We ran rev-vdW-DF2 on LaSc2Ga3 in P4/mmm and found that its DOS near EF (about ±0.2 eV) is 0.513 states/eV per atom.

When Al in I4/mmm is calculated with PBEsol, the DOS near EF (about ±0.2 eV) is 0.432 states/eV per atom.